First-principles data

Calculations on Cd<sub>3</sub>F<sub>2</sub>Br<sub>4</sub> (space group I4/mmm, tetragonal) with PET-MAD-S 1.6 (machine-learned potential) yield a V/N of 30 A^3/atom.